Computed values

With ωB97X-D3(BJ), we obtain for gaseous NMe2⁺ (triplet, cation of: dimethylaminyl radical) (remark: a ground state's spin is unsure; the ion is taken intact, though it has a lower isomer) a Hirshfeld charge q(CH3) per group of 0.41 e, a Hirshfeld charge on N of 0.17 e, a Hirshfeld spin population of each CH3 fragment of 0.31 and a Hirshfeld spin density on N of 1.38.
With transition-state theory on r2SCAN+rVV10, we obtain for one CO molecule in bond-switch-generated a-SiO2 of normal density (at the bottleneck of one simulation cell, within a ring of 8 Si and 8 O, centered 2.41 Å from the nearest atom of the unperturbed glass, shortest contact C···O 2.49 Å) (remark: not checked against measurements; the glass is a bond-switching model; uncertain by an order of magnitude or more; a real film may be far more permeable) a common logarithm of that cell's permeation coefficient in mol/(m s Pa) for a dilute gas at 25 °C of -27.2, a common logarithm of that cell's permeation coefficient in mol/(m s Pa) for a dilute gas at 200 °C of -22.9, a common logarithm of that cell's permeation coefficient in mol/(m s Pa) for a dilute gas at 400 °C of -20.7 and a common logarithm of that cell's permeation coefficient in mol/(m s Pa) for a dilute gas at 900 °C of -18.4.
Calculations on polar o-HfO2 with 6.25% of the cations replaced by Si (Hf30Si2O64 SQS (one configuration), (111) film strained biaxially by 0%, collective polarization reversal with role reversal of polar and spacer layers) with DFT-LDA (remark: the same calculation in r2SCAN+rVV10 missed its lab check; another path to the same state is lower; real films switch at far lower fields) yield an intrinsic coercive field from max. dE/dP along the path, forward switching of 13.5 MV/cm and a backward intrinsic coercive field (maximum-slope estimate from the switching path) of 13.5 MV/cm.
Calculations on gaseous HfCl2(OiPr) (name: dichloro(isopropoxo)hafnium) with ωB97M-V without VV10//ωB97X-D3(BJ) (remark: not checked against measurements) yield a static electronic polarizability (αxx + αyy + αzz)/3 of 17.3 Å^3.
With LC-ωPBE-D3(BJ)/SMD//B3LYP-D4 with no outer waters, we obtain for the aqueous conversion of [Ru(P2O7)(H2O)4]⁻ (octahedral, doublet, ligand bound by 2 phosphoryl O) to [Ru(H2P2O7)(OH)2(H2O)2]⁻ (octahedral, doublet, ligand bound by 2 phosphoryl O, protonated at phosphoryl O ×2) (balanced by liquid water; ligand, in any protonation state: pyrophosphate) (remark: not checked against measurements) a standard ΔG at 25 °C of 1.8 kJ/mol.
With RPBE + harmonic transition-state theory on rescaled rev-vdW-DF2 geometries and vibrations, we obtain for outward diffusion of N at the Si-terminated ZrSi2(021) surface (axes c < a < b, 1.6 N atoms/nm², from its most stable site up to 2.58 Å deep to that on the surface) (remark: not checked against measurements; a host atom moved far off its site) a log₁₀[k(200 °C)/s⁻¹] of 10.1, a log₁₀[k(300 °C)/s⁻¹] of 10.6 and a log₁₀[k(400 °C)/s⁻¹] of 10.9.
Calculations on the reaction O(surface) + F2(g) → 2 F(surface) + 1/2 O2(g) on rearranged form of fluorinated monoclinic ZrO2(-111), with F, after replacing 0.8 O per nm² by 2 F each (1.33 nm² cell) with rev-vdW-DF2//r2SCAN+rVV10 (remark: not checked against measurements; a rebuilt layer, which a real surface needn't reach) yield a mean reaction energy between zero coverage and this coverage of -3.95 eV.
With ωB97M-V//ωB97X-D3(BJ), we obtain for the gas-phase association complex of HF and cyclo-(OSiH2OSiH2) preceding formation of HOSiH2OSiH2F (singlet; second reactant: a molecular model of a siloxane ring of two Si; surface modeled: silica) (remark: not checked against measurements) a ΔH_298 with respect to the isolated reactants of -29.5 kJ/mol.
Calculations on the gas-phase proton-transfer reaction SiH2Cl2 + H2O2 → SiH2ClOOH + HCl with transition-state theory with Eckart tunneling on CCSD(T)//ωB97X-D3(BJ) (remark: the same calculation in ωB97M-V missed its lab check on rates; part of the path wasn't followed, so the barrier may be higher) yield a log10(k∞/cm³ molecule⁻¹ s⁻¹) at 100 °C of -24.8, a log10(k∞/cm³ molecule⁻¹ s⁻¹) at 200 °C of -22.5, a log10(k∞/cm³ molecule⁻¹ s⁻¹) at 300 °C of -21.0 and a log10(k∞/cm³ molecule⁻¹ s⁻¹) at 400 °C of -19.9.
Calculations on the hydrogen–oxygen complex (H_i–O_i) in 4H-SiC (4H polytype, charge 0, spin 1/2, about C1 symmetry, nucleus: C with 4 Si at 1.87 to 1.90 Å, 4.48 Å from the atom with the most spin) with r2SCAN on HSE06 geometries (remark: this charge is never the stable one; in a test radical the isotropic part was over 25% off the all-electron value) yield an isotropic HFCC for ¹³C of 25.3 MHz and a ¹³C anisotropic hyperfine parameter b (A∥ = a + 2b) of 1.08 MHz.
With r²SCAN, we obtain for a Zn atom (bonded to 4 O; 3.67 Å from the defect) at interstitial H (charge +1; as a hydroxyl; nearest metals In at 2.4 Å, In at 2.7 Å, Zn at 2.8 Å, Ga at 2.8 Å and In at 2.9 Å) in amorphous InGaZnO4 (remark: such values missed their lab check; a learned potential made the glass) a ⁶⁷Zn quadrupole coupling C_Q (eQV_zz/h) of 19.8 MHz and a quadrupolar asymmetry parameter ηQ of 0.38.
Calculations on the elementary step CH3CH(CH3)OH* → CH3CH(CH3)O* + H* on EtCp-covered Ru(0001) (1.9 EtCp nm⁻²) (lateral cell area: 1.59 nm²) with harmonic transition-state theory on optB88-vdW//rev-vdW-DF2 (remark: the same calculation in rev-vdW-DF2 missed its lab check on clean surfaces' barriers; any barrier to entering the layer is left out; may be too fast, as any rise to the separated fragments isn't counted) yield a log₁₀ of the reaction probability per gas-surface collision at 300 °C, without blocking by the layer of 0.0.
With CCSD(T)//ωB97X-D3(BJ), we obtain for the gas-phase dissociative electron attachment e⁻ + RuOBr2 → RuBr2 + O⁻ (remark: not checked against measurements; some of this molecule's thresholds have a large triples correction; a ground state's spin is unsure; spin-contaminated) a thermochemical threshold at 0 K of 3.06 eV.
With CCSD(T)//ωB97X-D3(BJ), we obtain for the gas-phase dissociative ionization e⁻ + SnH2(SiH3) → SnH(SiH3) + H⁺ + 2 e⁻ (remark: not checked against measurements) a thermochemical threshold at 0 K of 15.73 eV.
With rev-vdW-DF2, we obtain for the surface reaction SiCl2CH3(a) → CH3(a) + SiCl2(a) on Si-terminated MnP-structured RhSi(011) (axes b < a < c) (remark: this method missed its lab check) an ETS − EIS, with the adsorbed reactant as initial state of 0.90 eV.
With rev-vdW-DF2, we obtain for CH3CH(CH3)NCHCHO* + O* -> CH3CH(CH3)NCHCO* + OH* on Ni (111) (remark: this method missed its lab check) an E_act vs. separately adsorbed reactants of 1.16 eV.
Calculations on substitutional zinc on the aluminum site in w-AlN ([defect] = 1×10²⁰ cm⁻³, q = -1, ignoring scattering from mobile carriers) with HSE06 (partly with r2SCAN force constants) + T-matrix and Boltzmann transport (remark: the same calculation in r2SCAN missed its lab check on dopants that give free carriers) yield a mean inverse phonon lifetime at 2 THz from the defect mass difference alone of 0.27 ns⁻¹, a mean inverse phonon lifetime at 3 THz from the defect mass difference alone of 1.7 ns⁻¹, a mean inverse phonon lifetime at 4 THz from the defect mass difference alone of 8.1 ns⁻¹, a mean inverse phonon lifetime at 6 THz from the defect mass difference alone of 120 ns⁻¹, a mean inverse phonon lifetime at 8 THz from the defect mass difference alone of 58 ns⁻¹ and a mean inverse phonon lifetime at 12 THz from the defect mass difference alone of 50 ns⁻¹.
Calculations on an O atom (bonded to 1 In and 2 Ga; to 3 Ga without the defect; 3.26 Å from the defect) at interstitial H (charge -1; as a hydroxyl; nearest metals Zn at 2.5 Å, Ga at 2.5 Å, Ga at 2.6 Å, Ga at 2.8 Å and Ga at 3.2 Å) in amorphous oxide with a metal composition of In:Ga:Zn = 2:3:1 with r²SCAN (remark: not checked against measurements; a learned potential made the glass; metals trap two of the electrons, and in HSE06 such forms are almost never as stable as charge +1; without the cell's charged background, about 0.2 eV higher per unit of positive charge; with the core hole its sign may differ) yield an initial-state ΔBE(O 1s) vs. the O mean in the defect-free film of -0.41 eV and an initial-state chemical shift of the O 1s XPS binding energy from the same atom's defect-free value of -0.62 eV.
With rev-vdW-DF2, we obtain for the reaction Ni(Me-amd)2* → Ni(CH3NC(CH3)NCH2)(Me-amd)* + H* on Al/Ni-terminated NiAl(110) (Me-amd: N,N'-dimethylacetamidinate) a breaking C-H bond distance at the TS of 1.58 angstrom, a magnitude of the imaginary frequency at the transition state in the rigid-slab approximation of 854 cm^-1, a net Bader charge of the adsorbate at the transition state of -2.08 e and a zero-point energy correction to the forward activation energy of -0.16 eV.
Calculations on the reaction O-H* + Mo(PhEt)2 → O-Mo(PhEt)(PhEt·H)* (Mo(PhEt)2 = bis(ethylbenzene)molybdenum) at a full inhibitor layer of ethanol (bound by EtOH + OH* → C2H5O* + H2O; 5.4 per nm²) on a-Al2O3 with a surface OH coverage of 7.2 per nm² (in-plane cell area 1.11 nm², pressure of the gas 10 Pa) with transition-state theory on HSE06-D3(BJ)//r2SCAN+rVV10 (remark: not checked against measurements; a spectator ligand has slipped on or left its metal; crowded by its periodic images; from a constrained structure, not a true saddle; one patch of a glass that a learned potential made; the product can fall back, so it assumes a further step that takes 1 s; the slab has a lower form; with estimated vibrations) yield a log10 of the net rate per site in s⁻¹ at 150 °C, ignoring competing reactions of -50.9, a log10 of the net rate per site in s⁻¹ at 250 °C, ignoring competing reactions of -44.3 and a log10 of the net rate per site in s⁻¹ at 350 °C, ignoring competing reactions of -39.8.
With HISS, we obtain for the sulfur–chlorine complex (S_Si–Cl_i) in diamond cubic Si [Fd-3m, #227] (spin magnetic moments of 0 and 1 μB in charge states +1 and 0, respectively) (remark: it has rearranged away from the named sites; such values missed their lab check) a Franck–Condon energy EFC in final charge state +1, from the ground-state geometry of initial charge state 0 of 0.46 eV.
Calculations on a substitutional indium dopant in Rh [Fm-3m, #225] with RPBE + defect scattering theory yield a specific residual resistivity (dilute limit) of 3.22 μΩ cm per at.%.
Calculations on gaseous CFBr2 (name: dibromofluoromethyl radical) with binary-encounter-Bethe (BEB) theory on Hartree-Fock orbitals with an ωB97M-V threshold (remark: not checked against measurements) yield a σ_max (total electron-impact ionization) of 9.85 Å² and an electron impact energy at maximum σ_ion of 73 eV.
With r2SCAN + Landauer transport, we obtain for nitrogen at a Σ7 (321)[-111] symmetrical tilt grain boundary in body-centered cubic molybdenum (interstitial solute, 2.69×10¹⁴ atoms/cm²) (remark: this method missed its lab check on pure metals' clean boundaries; may not be converged) a segregation-induced change in GB specific resistance of 0.127 fΩ m², a resistance–area product (RA) of 0.893 fΩ m², a ⟨R⟩, average electron reflection probability of 51.5 % and a Landauer G/A of 0.5772 ×10¹⁵ S/m².
With PBE0-D3(BJ)/SMD//B3LYP-D4 with 12 explicit outer waters, we obtain for the ligand substitution [Fe(CH3N5)(OH)(H2O)4]²⁺ + CH2N5⁻ ⇄ [Fe(CH3N5)2(OH)2(H2O)2]⁺ + H2O in aqueous medium (ligand, in any protonation state: 5-aminotetrazolate) (remark: the same calculation in ωB97M-V/SMD missed its lab check; the method's mean absolute error on like measurements is 2.2 log units) a log K for binding at 25 °C of 1.7.
With r2SCAN+rVV10, we obtain for the reaction O-H* + Ru(tmm)(CO)3 → O-Ru(CO)3(tmm·H)* (Ru(tmm)(CO)3 = tricarbonyl(trimethylenemethane)ruthenium) at a full inhibitor layer of (dimethylamino)trimethylsilane (bound by SiMe3(NMe2) + H* → SiC3H9* + C2H7N; 3.9 per nm²), less one molecule per cell, on amorphous Ta2O5 with 4.7 OH per nm² (1.27 nm² cell) (remark: not checked against measurements; one patch of a glass that a learned potential made; the slab has a lower form) an ETS − E(separated reactants) of 1.36 eV, a ΔE‡ (from the adsorbed state) of 1.85 eV, a shift of the transition-state energy by the inhibitor, inhibited less uninhibited surface, each at its best site of 1.11 eV and a reaction energy from the separated reactants to the adsorbed products of 0.47 eV.
With r²SCAN, we obtain for substitutional ruthenium on the hafnium site in monoclinic HfO2 (energetically preferred configuration in each charge state) (remark: not checked against measurements) a (0/-1) charge transition level above the VBM of 2.22 eV, a d(ET − EV)/dp, 0/-1 level of 17 meV/GPa and a shift per unit pressure of the (0/-1) trap depth measured from the conduction band edge, EC − ET of -12 meV/GPa.
With r2SCAN with semicore states, we obtain for an O atom (bonded to 4 Zn at 1.94 to 2.02 Å) in a-InZnO (In:Zn = 1:2) (defect-free, melt-quenched sample 2) (remark: such values missed their lab check; a learned potential made the glass) an oxygen-17 quadrupolar coupling C_Q of 2.81 MHz.
With r2SCAN-D4/SMD//B3LYP-D4, we obtain for the reaction in water of the HF2⁻ anion with the silicon nitride model compound SiH(OH)2-NHSiH3 to break the Si–N bond (extra explicit waters: 3, etchant: 1 M, mechanism: associative) (remark: this method missed its lab check) a free energy of the pre-reaction complex with respect to the isolated reactants at 25 °C of 7.4 kJ/mol, a Gibbs free energy of the first transition state (Si-F bond formation) relative to the separated reactants at 25 °C of 39.7 kJ/mol, a ΔG(INT1, adduct) at 25 °C relative to separated reactants of 26.3 kJ/mol, a Gibbs free energy of TS2 (2 H transfers) relative to the separated reactants at 25 °C of 39.3 kJ/mol, a Gibbs free energy of the second intermediate (adduct) relative to the separated reactants at 25 °C of -7.8 kJ/mol and a ΔG of the product complex vs. separated reactants (25 °C) of -34.4 kJ/mol.
With optB88-vdW//rev-vdW-DF2, we obtain for SiH2Cl coadsorbed with a pre-existing acetylacetonate adlayer (1.9 acac per nm²) on a Ni/Si-terminated NiSi(111) slab (1.54 nm² cell, acac: acetylacetonate) (remark: the same calculation in rev-vdW-DF2 missed its lab check on clean surfaces) a formation energy relative to SiH4(g), HCl(g) and H2(g) of -1.57 eV.
Calculations on a Si dangling bond back-bonded to two O atoms and one Si atom near the SiO2/Si0.75Ge0.25(110) interface (Si0.75Ge0.25 strained to Si) (1.4 Å into the amorphous SiO2 from interface 1, total charge 0, reaction: Si-H + HF → Si-F + H2) with r²SCAN (remark: one path at one site in one model; not checked against measurements) yield a forward energy barrier of 1.45 eV.
With r2SCAN+rVV10, we obtain for a free-standing β-Ga2O3 (100) slab (C2/m phase) with 6 cation layers (indexed on a 12.2 × 3.0 × 5.8 Å cell, 2×1 cell, with 1 × (O added as a peroxide) on each face per 35 Å² cell) (remark: not checked against measurements) a d_1,2 (cation layers numbered from the surface, mean of both surfaces) of 2.974 angstrom, a d_2,3 (cation layers numbered from the surface, mean of both surfaces) of 2.944 angstrom and a d_3,4 (cation layers numbered from the surface, mean of both surfaces) of 2.970 angstrom.